Computed values

Ti2AlC MAX phase (P63/mmc), uniaxial strain ε = -2% along [0001]; DFT-PBEsol; electronic density of states near the Fermi level (within about 0.2 eV) 0.325 states/eV per atom; total energy per atom referenced to zero strain 4.593 meV/atom; uniaxial stress (tension positive) -5.477 GPa
rhombohedral In2Ga2AsSb3 (R-3m); AM05 (remark: doubtful); electronic density of states near the Fermi level (within about 0.2 eV) 0.580 states/eV per atom
cubic Rh7Ag (Fm-3m); DFT-HSE06; electronic density of states near the Fermi level (within about 0.2 eV) 0.892 states/eV per atom; isotropic shear modulus μ (Hill approximation) 125.1 GPa; modulus of elasticity (Hill average) 322.7 GPa; elastic stiffness c11 372.5 GPa; elastic stiffness c12 197.9 GPa; elastic stiffness c44 159.2 GPa
trigonal BaRhSeO6 (P312), at the lattice parameters of BaRhTeO6; DFT-r2SCAN; electronic density of states near the Fermi level (within about 0.2 eV) 0.446 states/eV per atom; spin polarisation near the Fermi level -98.92 %; largest local magnetic moment (spin contribution) 0.548 μ_B
rock-salt TaC (Fm-3m), -1.2% (111) biaxial strain; DFT-PBEsol; electronic density of states near the Fermi level (within about 0.2 eV) 0.299 states/eV per atom; average vF 9.863 10⁵ m/s; total energy per atom referenced to zero strain 6.671 meV/atom; mean biaxial stress (tension positive) -8.309 GPa
Sn3Sb (I-42d); DFT-PBEsol; electronic density of states near the Fermi level (within about 0.2 eV) 0.485 states/eV per atom
tetragonal KLaRu2O6 (P4/mmm); DFT-r2SCAN; electronic density of states near the Fermi level (within about 0.2 eV) 0.202 states/eV per atom; spin polarisation near the Fermi level -80.60 %; largest local magnetic moment (spin contribution) 1.397 μ_B
orthorhombic Co4Pt3 (Imm2); DFT-r2SCAN; electronic density of states near the Fermi level (within about 0.2 eV) 0.806 states/eV per atom; spin polarisation near the Fermi level -62.87 %; largest local magnetic moment (spin contribution) 2.099 μ_B
ErIrSi3 (I4mm); PBEsol+SOC; electronic density of states near the Fermi level (within about 0.2 eV) 1.351 states/eV per atom; largest local magnetic moment (spin contribution) 2.351 μ_B; largest single-atom μ_orb (magnitude) 3.573 μ_B
monoclinic Sn4GeSiC2 (Pm), uniaxial strain ε = +4.5% along [100]; DFT-r2SCAN; electronic density of states near the Fermi level (within about 0.2 eV) 0.225 states/eV per atom; total energy per atom referenced to zero strain 17.76 meV/atom; uniaxial stress (tension positive) 5.455 GPa
rhombohedral AgCu2Bi4 (R-3m), P = 6 GPa; r²SCAN+SOC; electronic density of states near the Fermi level (within about 0.2 eV) 0.410 states/eV per atom
rhombohedral Hf4N3 (R-3m), -3% (0001) biaxial strain; DFT-PBEsol; electronic density of states near the Fermi level (within about 0.2 eV) 0.489 states/eV per atom; total energy per atom referenced to zero strain 37.91 meV/atom; mean biaxial stress (tension positive) -15.89 GPa
tetragonal ordered IrIn0.2Al0.8 (P4/mmm); DFT (LDA); electronic density of states near the Fermi level (within about 0.2 eV) 0.238 states/eV per atom
monoclinic Ti2PdNiSi4 (Pm), -3.6% strain along [010], no Poisson relaxation; r²SCAN+rVV10; electronic density of states near the Fermi level (within about 0.2 eV) 0.352 states/eV per atom; total energy per atom referenced to zero strain 17.26 meV/atom; uniaxial stress (tension positive) -11.84 GPa
hexagonal CaPdSb (P63/mmc); MS1; electronic density of states near the Fermi level (within about 0.2 eV) 0.836 states/eV per atom
trigonal YFeI (P-3m1), at the lattice parameters of YGaI; r²SCAN+D3(BJ); electronic density of states near the Fermi level (within about 0.2 eV) 0.611 states/eV per atom; spin polarisation near the Fermi level -39.59 %; largest local magnetic moment (spin contribution) 2.596 μ_B